Calculated properties

According to r2SCAN+rVV10 shifted to the HSE06 gap, ordered Rb1.5Li0.5PaS3 (C2/m) has a static index of refraction (electronic only) of 2.09, an electronic dielectric constant of 4.36, a refractive index at a wavelength of 589 nm of 2.21, an optical anisotropy Δn in the long-wavelength limit of 0.088, a birefringence Δn at 589 nm of 0.110 and an E_onset (direct absorption, α = 1/μm) of 2.21 eV.